First-principles data

At the PBEsol level, Si: silicon with 3 P added and 4 Si removed, in charge state +1, structure 10b690 shows an energy from the start of -1.49 eV.